DFT results

At the HSE06 hybrid DFT level, Ti on Hf's site next to Zr on Hf's site in HfO2 (Pca21) (charge -1, spin 1/2, about C1 symmetry, nucleus: Hf with 7 O at 2.05 to 2.26 Å, 3.54 Å from the atom with the most spin) (remark: hardly checked against measurements for such a metal; the electron may be partly the host's own; the isotropic part lacks core polarization) shows a smallest-magnitude principal value of the ¹⁷⁷Hf hyperfine tensor of 4.42 MHz, a ¹⁷⁷Hf A-tensor eigenvalue of intermediate magnitude of 4.63 MHz and a principal component of A(¹⁷⁷Hf) with the largest absolute value of 5.13 MHz.
According to HSE06 hybrid DFT, a Rh-on-Hf substitution (Rh(Hf)) in ordered Hf0.5Zr0.5O2 (Pc) (polar orthorhombic phase, Hf and Zr in alternate (001) planes, charge 0, spin 1/2, about C1 symmetry, nucleus: Hf with 7 O at 2.02 to 2.35 Å, 3.44 Å from the atom with the most spin) (remark: hardly checked against measurements for such a metal; the isotropic part lacks core polarization) has a smallest-magnitude principal value of the ¹⁷⁷Hf hyperfine tensor of 1.83 MHz, a ¹⁷⁷Hf A-tensor eigenvalue of intermediate magnitude of 2.10 MHz and a principal component of A(¹⁷⁷Hf) with the largest absolute value of 3.52 MHz.